DFT results

Calculations on Fe₃SnGe in R3̄m with r²SCAN+SOC yield a magnetocrystalline anisotropy K of 0.65 MJ/m³, a magneto-crystalline anisotropy energy E_MCA of 0.10 meV per magnetic atom, an anisotropy field B_a of 1.5 T, a κ (magnetic hardness) of 0.82 and a BH_max limit of 239 kJ/m³.
Calculations on AgI(100) (F4̄3m)/ZnSnSb₂(100) (I4̄2d), coincidence cell 3 with r²SCAN+rVV10 with HSE06 band edges (remark: not checked against measurements) yield a valence band step from ZnSnSb₂ to AgI of -0.78 eV and a conduction band step from ZnSnSb₂ to AgI of 1.13 eV.
With DFT-r2SCAN, we obtain for the 197Au Mössbauer spectrum of Y₄AuS₂ in Cmcm a quadrupolar splitting for Au of -2.63 mm/s, an EFG V_zz (Au) of -22.6 ×10²¹ V/m² and a η_Q(Au) of 0.79.
With r²SCAN+rVV10, we obtain for CdAlCl₄ in P1̄ a Cl rms displacement from equilibrium along a, ⟨u_a²⟩^(1/2), at 298 K of 0.182 angstrom, an rms displacement u_rms of Cl along [010] at T = 298 K of 0.182 angstrom and an rms vibrational amplitude of chlorine in the c direction at 298 K of 0.179 angstrom.
Calculations on TeO₂(101) (P4₁2₁2) on top of SiC₂N₄(100) (Pn3̄m) with r²SCAN+rVV10 yield a work of separation (WoS) of 0.46 J/m² and a potential step due to the interface dipole of -0.74 eV.
Calculations on Pd5IrTe12 in C2/m with r²SCAN+rVV10 yield an EFG V_zz (Ir) of 10.9 ×10²¹ V/m², a η_Q(Ir) of 0.03, an Ir quadrupolar coupling magnitude of 214 MHz and a highest-frequency Ir NQR line of 107 MHz.
With r²SCAN with HSE06 band edges, we obtain for In on Mg's site in MgO in Fm-3m (in the growth that favours it most) (remark: further charges may be stable) an E_form (E_F at midgap) of 0.75 eV.
Calculations on Sc3Co2Cu in P4/mmm with DFT-r2SCAN yield a bandwidth of the spin-wave dispersion of 557 meV.
With r²SCAN+SOC, we obtain for NiPdPt2 in R-3m a magnetocrystalline anisotropy K of 5.28 MJ/m³, a magneto-crystalline anisotropy energy E_MCA of 1.9 meV per magnetic atom, an anisotropy field B_a of 35 T, a κ (magnetic hardness) of 6.70 and a BH_max limit of 29 kJ/m³.
Calculations on BaSn2S5 in Pccn with r²SCAN+SOC yield a thermoelectric power of the undoped crystal parallel to the a axis at 900 K of -423 μV K⁻¹ and an undoped thermopower at 900 K with ∇T along b of -719 μV K⁻¹.
Calculations on FeRhPt in Cmcm with r²SCAN+SOC yield a Fe orbital moment for magnetization along the b axis of 0.068 μB, a Rh orbital moment for magnetization along the b axis of 0.051 μB, a Pt orbital moment for magnetization along the b axis of 0.048 μB, a m_orb(Fe) for M ∥ a of 0.072 μB, a m_orb(Rh) for M ∥ a of 0.041 μB and a m_orb(Pt) for M ∥ a of 0.050 μB.
With DFT-r2SCAN, we obtain for MgTiNiRh in F4̄3m a B_0 of 153 GPa.
Calculations on Sr₃CdIrO₆ in R3̄c with r²SCAN shifted to the HSE06 gap yield an index of refraction at 589 nm of 1.04.
With r²SCAN+rVV10, we obtain for Ag2InGaTe2Se2 in C2 an Ag rms displacement from equilibrium along a, ⟨u_a²⟩^(1/2), at 298 K of 0.190 angstrom, an rms displacement u_rms of Ag along [010] at T = 298 K of 0.190 angstrom, an rms vibrational amplitude of silver in the c direction at 298 K of 0.212 angstrom, an In rms displacement from equilibrium along a, ⟨u_a²⟩^(1/2), at 298 K of 0.139 angstrom, an rms displacement u_rms of In along [010] at T = 298 K of 0.128 angstrom and an rms vibrational amplitude of indium in the c direction at 298 K of 0.136 angstrom.
Calculations on moganite-type AlPO4 in P2/c (at 600 K) with DFT-r2SCAN yield a median mean free path of heat-carrying phonons of 11 nm and a κ-weighted median phonon relaxation time of 3.8 ps.
With DFT-r2SCAN, we obtain for the 197Au Mössbauer spectrum of SrAgAuIn in R3m a quadrupolar splitting for Au of 2.66 mm/s, an EFG V_zz (Au) of 25.1 ×10²¹ V/m² and a η_Q(Au) of 0.00.